Calculated properties

Compound; Space group; Case; Functional; Remark; Result
alpha-quartz silica; -; defect pair of interstitial H and a Sn dopant on a Si site, in its lowest form at each charge; DD-r2SCAN; "depends on the cell's size; not checked against measurements"; "trace of the relaxation volume tensor for q = -1, EF at the VBM 47.5 Å3; ΔV_rel (q = -1, EF = EC) 26.8 Å3; linear strain dependence of the formation energy under in-plane biaxial tension on (001), defect charge -1, Fermi level pinned at the valence band edge -185 meV/%; lowest slope of formation energy vs. tensile strain among defect orientations, uniaxial stress along [100], charge -1, Fermi level at the valence band maximum -110 meV/%; maximum strain derivative of the defect formation energy over orientations, uniaxial tension along [100], charge state -1, Fermi level at the VBM -26 meV/%"
P on the Si site of a Si dangling bond with back bonds to two C and one N, near the interface of nitrided SiO2 on (11-20) 4H-SiC; -; 0.7 Å into the 4H-SiC from interface 2; HSE06; "one site in one model; this method missed its lab check"; isotropic P-31 HFC of the atom with the most spin, q = -1 478.4 MHz
melt-quenched amorphous InGaZnO4 (quench rate 3 K/ps); -; "Ga atom (neighbours O at 1.77, 1.78 and 1.78 Å; nearest metal Ga at 3.05 Å; 2.4 Å from the defect) at an O vacancy (charge +2; the missing O was bonded to 1 In, 1 Ga and 1 Zn; nearest metals In at 2.1 Å, Ga at 2.4 Å, Zn at 2.7 Å, Ga at 3.6 Å and Ga at 3.7 Å)"; r²SCAN; "such values missed their lab check; a learned potential made the glass; includes a lasting rearrangement of the glass"; "⁷¹Ga quadrupolar coupling constant C_Q 60.4 MHz; asymmetry parameter η of the electric field gradient tensor 0.14"
CH2CNCH adsorbed on Co/Si-terminated CoSi2(110); -; -; r2SCAN+rVV10//rev-vdW-DF2; the same calculation in rev-vdW-DF2 missed its lab check; formation energy E_f with respect to gaseous CH4, NH3 and H2 4.10 eV
Al(CH3)2Cp adsorbed on Al/Cu-terminated η2-CuAl(001) (axes b < c < a); -; -; rev-vdW-DF2; -; "closest Al(ads)–Cu(surf) contact 2.39 Å; nearest-neighbor distance from adsorbate Al to surface Al 2.70 Å; closest C(ads)–Al(surf) contact 2.20 Å; maximum Al-C bond length within the adsorbate 2.20 Å; maximum C-C bond length within the adsorbate 1.45 Å"
splitting of adsorbed cyclo[CH(SiI)CHCHCHCH] into surface-bound cyclopentadienyl and SiI on the silicon-terminated (210) face of HfSi (lattice constants b < c < a); -; -; RPBE//rev-vdW-DF2; not checked against measurements; reaction energy with each species adsorbed separately -0.29 eV
monoclinic hafnium oxide; P2_1/c; defect pair of the O self-interstitial and interstitial H, net spin 1 μB at charge +2 and 0 μB at charge +1, in a metastable form at charge +1; HISS; "the pair isn't bound at some charges; one vibration describes it poorly; one charge is only metastable; such values missed their lab check"; "effective mode energy in charge state +2, one-dimensional +2/+1 configuration coordinate 25 meV; Huang–Rhys factor in charge state +1, starting from the geometry of charge state +2 54; effective mode energy in charge state +1, one-dimensional +2/+1 configuration coordinate 30 meV; photoluminescence linewidth at 0 K for recombination of a conduction-band electron with the defect in charge state +2 0.41 eV"
bare cubic TaN(100), distorted; -; "surface Ta atom (bonded to H and 5 N; 0.5 Å below the adsorbate-free surface's top heavy atom) beside adsorbed atomic H, coverage 0.65 per nm²"; r2SCAN ΔSCF on r2SCAN+rVV10 geometries; "its lab check passed, but had no case like this; the thin slab distorts; the surface is metastable, as it has a lower form; the slab is probably too thin, so it may be 0.4 eV off; its calibration, in a metal, may not carry over"; Ta 4f7/2 core-level binding energy (CLBE, Fermi-level reference, aligned to one measured peak) 23.73 eV